First-principles data

formula & space group & method & remark & ΔE relative to Pnma [meV atom⁻¹] \\
\hline
PtSi & P63mc & SCAN & doubtful: it includes the strain energy of another functional's geometry & 320.7 \\
NaSbO$_3$ & No. 63 & vdW-DF2 & doubtful: it includes the strain energy of another functional's geometry & 21.66 \\
BaI$_2$ & No. 189 & MACE-MPA-0+D3(BJ) (machine-learned potential) & - & 6.78 \\
HfSi & No. 225 & optB88-vdW & doubtful: it includes the strain energy of another functional's geometry & 186.2 \\
CaF$_2$ & No. 26 & PET-MAD-S 1.6+D3(BJ) (machine-learned potential) & - & 183.1 \\
rock-salt SnSe & Fm-3m & MACE-MPA-0 (machine-learned potential) & doubtful: it includes the strain energy of another functional's geometry & 4.48 \\
BaH$_2$ & No. 225 & LDA & doubtful: it includes the strain energy of another functional's geometry & 68.20 \\
KTaO3 & Cmcm & r2SCAN+rVV10 & doubtful: it includes the strain energy of another functional's geometry & 17.25 \\